amorphous Si₃N₄ surface with 4.3 NH₂ nm⁻² and 4.3 NH nm⁻², tricarbonyl(trimethylenemethane)ruthenium adsorbed on a full inhibitor layer of hexafluoroacetylacetone (enol) (bound by Hhfac + NH2* → C5HO2F6* + NH3; 1.7 per nm²), less one molecule per cell,, 1.16 nm² of surface per supercell
functional: transition-state theory on optB88-vdW//r2SCAN+rVV10
remark: not checked against measurements; one patch of a glass that a learned potential made; the slab has a lower form; with estimated vibrations
Arrhenius activation energy E_a,des for desorption of the intact molecule, T = 250 °C: 0.83 eV
150 °C rate constant for desorption as the intact molecule, as log10(k/s⁻¹): 7.7
250 °C rate constant for desorption as the intact molecule, as log10(k/s⁻¹): 9.6
350 °C rate constant for desorption as the intact molecule, as log10(k/s⁻¹): 10.8

reaction Rh(C2H4)2(acac)(g) + 14 HCOOH(g) → Rh(s) + 23 CO(g) + 29/2 H2(g) + 7 H2O(g), acac: acetylacetonate
functional: ωB97M(2) with measured sublimation enthalpies
remark: the same calculation in ωB97M-V missed its lab check
reaction enthalpy at 298 K: 14.25 eV

α-Al2O3 (space group R-3c), Zr on Al's site, charge +1, no free-carrier scattering, 1e20 defects/cm³, averaged over directions
functional: r2SCAN + T-matrix and Boltzmann transport
remark: this method missed its lab check on dopants that give free carriers; the defect's scattering is probably a little low
lattice thermal conductivity κ_L at 300 K including only the force-constant perturbation of the defect: 32.2 W/m-K

amorphous InGaZnO4 of low density (4.75 g/cm³), In atom (with a share of the trapped electrons; neighbours O at 2.13, 2.15 and 2.16 Å; nearest metal Zn at 2.51 Å; 2.85 Å from the defect) at interstitial H (charge -1; as a hydroxyl; nearest metals Ga at 2.4 Å, In at 2.5 Å, Zn at 2.7 Å, In at 2.9 Å and In at 3.0 Å)
functional: DFT (r2SCAN)
remark: a learned potential made the glass; metals trap two of the electrons, and in HSE06 such forms are almost never as stable as charge +1
defect-induced increase in the s-electron population of the atom's sphere: 0.17

gas-phase reaction HfCl4 + cyclo[NHSiH2NHSiH2] → Hf(cyclo[NSiH2NHSiH2])Cl3 + HCl, second reactant: a molecular model of a silazane ring of two Si; surface modeled: silicon nitride
functional: PBE0-D3(BJ)//ωB97X-D3(BJ)
remark: not checked against measurements; the saddle lies below the separated products; a structure keeps a stray imaginary mode
H(TS) − H(separated reactants) at 298 K on the singlet (S = 0) surface: 36.1 kJ/mol

gas-phase electron-impact dissociative ionization LuF₂ + e⁻ → F⁺ + LuF + 2e⁻
functional: CCSD(T)//ωB97X-D3(BJ)
remark: not checked against measurements
thermodynamic energy threshold E_thr at 0 K: 23.03 eV

added aluminum atom in borosilicate glass with B:Si = 4:15, charge state q = 0, lowest-energy site per supercell, averaged over supercells
functional: DFT (r2SCAN)
remark: the glass is a bond-switching model
Al Bader charge: 2.21 e
net spin moment: 1 μB

transition state of the gas-phase oxidative addition Ir(acac)(cod) + HI → IrH(acac)(cod)I, singlet path; acac: acetylacetonate, cod: 1,5-cyclooctadiene
functional: ωB97X-D3(BJ)
distance between the I and H atoms of the bond being broken: 1.89 Å
breaking-bond I-H MBO: 0.50
forming Ir–I bond length: 3.05 Å
Mayer bond order of the incipient Ir···I bond: 0.41
forming Ir–H bond length: 1.66 Å
Mayer bond order of the incipient Ir···H bond: 0.47

Co adatom on bare TiC(100)
functional: r2SCAN+rVV10
closest C separation at the diffusion saddle point (lowest-barrier hop): 1.86 Å
transition-state height above the clean surface's topmost atom, for the lowest-barrier hop: 1.67 Å
q_Bader at the saddle point of the easiest hop: 0.30 e
size of the adatom's Hirshfeld spin moment at the activated state of the easiest hop: 1.89 μB

HfCp(NMe2)3 adsorbed on fluorinated wurtzite ZnO(10-10), with 11.9 F per nm², coverage 0.50 per nm², intact
functional: r2SCAN+rVV10
remark: the surface is metastable, as it has a lower form; a bond of the surface opens
Q_Bader(adsorbate), net: 0.41 e
ΔE_vac on adsorption: -1.37 eV

H-terminated Si(110) (one H per surface Si atom), etch step (*Si)(*SiH)2SiF + HF(g) → (*SiH)2SiF2 + *SiH (HF breaking the Si-Si back bond), simulation box with 1.25 nm² in-plane area
functional: HSE06-D3(BJ)//r2SCAN+rVV10 with a ωB97M-V cluster correction
remark: r2SCAN+rVV10 missed its lab check on barriers
E_a (from the adsorbed state): 1.89 eV
TS energy relative to isolated reactants: 1.63 eV
backward activation energy E_a,b: 2.64 eV

dissociative electron attachment to gas-phase Ti(SiH₃)Cl₃ producing TiCl₃⁻ and SiH₃
functional: ωB97M-V//ωB97X-D3(BJ)
remark: not checked against measurements; unsure, as CCSD(T) disagrees
thermodynamic energy threshold E_thr at 0 K: -0.58 eV

bare W(110) slab, reaction MoOF4 → MoF4* + O* at a full inhibitor layer of acetic acid (bound by AcOH → C2H3O2* + ½ H2; 7.4 per nm²), less one molecule per cell,, 1.48 nm² periodic slab, gas held at 10 Pa
functional: transition-state theory on optB88-vdW//r2SCAN+rVV10
remark: not checked against measurements; the inhibitors move aside, over an unknown barrier; the product can fall back, so it assumes a further step that takes 1 s; with estimated vibrations
lg(r_net / s⁻¹) per site, competing pathways excluded, T = 250 °C: 0.8
lg(r_net / s⁻¹) per site, competing pathways excluded, T = 400 °C: -2.5
lg(r_net / s⁻¹) per site, competing pathways excluded, T = 550 °C: -4.5

Co(0001) (clean surface), S atom (in C4H4S; bonded to C, and to 2 Co of the surface) of reacted thiophene (rearranged), adsorbate coverage of 1.19 per nm²
functional: r2SCAN ΔSCF on r2SCAN+rVV10 geometries
remark: its lab check passed, but had no case like this; other products may be lower
binding energy E_b of the sulfur 2p3/2 level with respect to the Fermi energy after calibration to one experimental line: 162.21 eV

amorphous Ga-Zn oxide (Ga:Zn = 2:1), O atom (bonded to 2 Ga and 1 Zn; 3.07 Å from the defect) at interstitial H (charge -1; as H on metal; nearest metals Ga at 1.6 Å, Ga at 1.9 Å, Ga at 2.6 Å, Zn at 2.7 Å and Zn at 3.2 Å)
functional: LAK on r2SCAN geometries
remark: such values missed their lab check; a learned potential made the glass; usually not the lowest form at this charge
¹⁷O C_Q: 5.15 MHz

rutile germanium dioxide, V(O), charge +1, spin 1/2, about C2v symmetry, nucleus: O with 3 Ge at 1.88 to 1.91 Å, 1.88 Å from the atom with the most spin, mean of 2 alike
functional: hybrid DFT (HSE06)
remark: this charge is never the stable one
¹⁷O principal hyperfine coupling constant (smallest in magnitude): -20.9 MHz
¹⁷O principal hyperfine coupling constant (middle by magnitude): -21.0 MHz
largest-magnitude principal value of the ¹⁷O hyperfine tensor: -32.1 MHz
core spin-polarisation contribution to A_iso(¹⁷O): 2.51 MHz

HF-mediated Ga–P bond scission in the GaP model cluster Ga(OH)₂(H₂O)-PH₂ in water, 1 further explicit water, etchant at 1 mol/L, a path on which the metal first binds the new group
functional: DLPNO-CCSD(T)/CBS//B3LYP-D4 plus ωB97M-V/SMD solvation
remark: this method missed its lab check; the change with temperature is unreliable; the metal has fewer neighbors than in many solids, so may react far more easily than its film; the metal may hold too few waters; ωB97M-V's barriers on metals are below measured ones
log10 of the Eyring rate constant per bond (s⁻¹) at 80 °C and 1 M etchant: 2.2

amorphous organosilicate dielectric (SiCOH) averaging 0.67 methyl groups per silicon atom (simulated as Si₂₇C₁₈O₄₅H₅₄), reaction Si-CH3 + H2 → Si-H + CH4 of one molecule with one Si-CH3 bond, attack on Si bonded to 3 O and 1 C, cleaving one typical 1.84 Å bond to C that carries 3 H and 1 Si, at 110°, 110° and 111° to that bond
functional: r2SCAN on r2SCAN+rVV10 geometries
remark: barely checked against measurements; the glass is a bond-switching model; other bonds change too; probably about 0.2 eV too low, to judge by coupled cluster on molecules
E_TS (vs. free gas + empty glass): 3.03 eV
transition-state energy above the molecule's lowest state beside the bond: 3.07 eV

SiGe (F-43m) with C on 3.12% of the Ge sites (7.3×10²⁰ cm⁻³), ordered alloy, periodic array of neutral dopants, at the undoped r2SCAN lattice, no spin-orbit coupling
functional: LAK on r2SCAN geometries
remark: not checked against measurements
doping-induced shift of the lowest level of the split conduction band edge: -0.044 eV
Bloch spectral weight of the lowest-lying level of the split CB edge: 86 %
change in energy on doping of the second-lowest level arising from the conduction band edge splitting: 0.093 eV
fraction of conduction-band-edge spectral weight in the second lowest of the split levels: 7 %

TiO₂:Ga (rutile, 2 Ga_Ti + 1 V_O in 8 f.u.), lowest-energy configuration found, (101) film coherently strained to MoO₂, space group P1, ideal rutile axes
functional: DFT (LDA)
remark: the same calculation in PBEsol on the r2SCAN+rVV10 structure missed its lab check; for one orientation of the dopants
ε_∞,aa: 5.56
high-frequency dielectric constant along b: 5.97
ε^∞_cc: 6.84

hexagonal beryllium(01-12) surface (space group P6₃/mmc), slab t = 15.8 Å, layer spacing at cut d = 0.44 Å, reconstructed cell a = 2.26 Å, b = 10.60 Å, Be site 0.94 Å below top atom
functional: DFT (r2SCAN)
minimum Be-Be distance: 2.122 Å

amorphous HfO₂ surface with an OH density of 6.7 nm⁻², methoxo(methyl)bis(methylcyclopentadienyl)hafnium adsorbed on a full inhibitor layer of acetic acid (bound by AcOH + OH* → C2H3O2* + H2O; 6.7 per nm²), less one molecule per cell,, 1.19 nm² of surface per supercell
functional: ωB97M-V//r2SCAN+rVV10
remark: not checked against measurements; one patch of a glass that a learned potential made
energy change on adsorption of the intact molecule (negative if bound): -0.88 eV

the gas-phase reaction TeCl(SH) → TeCl + SH
functional: a collision-limit estimate on PBE0-D3(BJ)
remark: not checked against measurements; spin-orbit coupling is treated only roughly
common logarithm of an upper bound on the high-pressure-limit rate constant in s⁻¹ at 200 °C: -8.3
common logarithm of an upper bound on the high-pressure-limit rate constant in s⁻¹ at 300 °C: -4.0
common logarithm of an upper bound on the high-pressure-limit rate constant in s⁻¹ at 400 °C: -1.0

metal–insulator–metal stack of o-Hf₀.₅Zr₀.₅O₂ with W(001) as both electrodes, W atom (bonded to 14 W at 2.70 to 3.25 Å; 3.1 Å into the electrode from the electrode's outer plane that the polarization points away from) in a stack
functional: r2SCAN ΔSCF
remark: atoms' shifts narrowly missed their lab check; one small model of the interface
binding energy of the tungsten 4f7/2 core level from the Fermi energy, calibrated using one experimental line: 30.97 eV
ΔBE (W 4f, vs. electrode-interior mean): 0.01 eV

Cl-doped Σ9 (114)[1-10] symmetric tilt grain boundary of fcc Ir, on an Ir site at a distance of 0.2 Å from the grain boundary plane, 1 solute atom per 1.25 nm² of boundary
functional: DFT (r2SCAN)
remark: this method missed its lab check
segregation energy relative to a substitutional site in bulk Ir (negative = favorable segregation): -1.82 eV

scission by aqueous HF₂⁻ of the Ti–N bond in a Ti(OH)₃-NH₂ cluster modeling the oxidized surface of titanium nitride, extra explicit waters: 3, etchant: 1 M, path: new group binds to the metal first
functional: ωB97M-V/SMD//B3LYP-D4
remark: this method missed its lab check; includes the metal's uptake of water; the metal may hold too few waters
product complex (PC) electronic energy relative to infinitely separated reactants: -132.7 kJ/mol

BHBr₂(ads) → BHBr(ads) + Br(ads) on the Mo(321) surface
functional: r2SCAN+rVV10//rev-vdW-DF2
remark: the same calculation in rev-vdW-DF2 missed its lab check
transition-state energy relative to the adsorbed reactant: 0.02 eV
saddle-point energy with respect to the gaseous reactant: -3.15 eV

gas-phase reaction Hf(NMe2)3(OSiH3) → Hf(NMe2)2(OSiH3) + NMe2
functional: ωB97M(2)//PBE0-D3(BJ)
remark: not checked against measurements
bond dissociation enthalpy (BDE) at 298 K: 397.3 kJ/mol

SiClOCH(CH₂N(CH₃)₂)(CH₃)* on NiSi(111) (Ni/Si termination)
functional: RPBE//rev-vdW-DF2
remark: the same calculation in rev-vdW-DF2 missed its lab check
formation energy (against CH4(g), NH3(g), H2O(g), SiH4(g), HCl(g) and H2(g)): 4.13 eV

Al_Hf–V_O pair at the 180° domain wall lying in the (010) plane of the polar o-phase (Pca2₁) of HfO₂, Pbca-type DW (tetragonal-mode reversal, no polar-layer shift), charge state +1, complex at (0, 0, 0) and (0.25, -0.25, 0.25) of the nonpolar parent, 3-coordinate O site, 53 Å² of DW per complex, DW migration with O crossing the cation plane
functional: PBEsol on r2SCAN+rVV10 geometries
remark: not checked against measurements
domain-wall motion barrier without the defect, for the same wall area: 0.806 eV

AbA BcB CbC polytype of 3-layer MoSe₂, bottom-up stacking notation, uppercase anions
functional: r2SCAN+rVV10
remark: not checked against measurements
interlayer adhesion energy per interface: 21.77 meV/Å^2
change in electrostatic potential from the bottom vacuum to the top vacuum: -49.3 mV
out-of-plane 2D polarisation (positive upwards): -0.437 pC/m

gas-phase reaction TaCl5 → TaCl4 + Cl
functional: RPBE//PBE0-D3(BJ)
enthalpy of reaction at 298 K: 333.7 kJ/mol